Crystal & Space group & System & Functional & Remark & net unpaired spin on all hafnium atoms combined [electrons] & net unpaired spin on all oxygen atoms combined [electrons] & net unpaired spin on all silicon atoms combined [electrons] \\
\hline
monoclinic HfO2 & P21/c & Si on Hf's site next to interstitial O, charge -1, spin 1/2, about C1 symmetry & DD-PBE0 on HSE06 geometries & this charge is never the stable one & -0.02 & 1.00 & 0.01 \\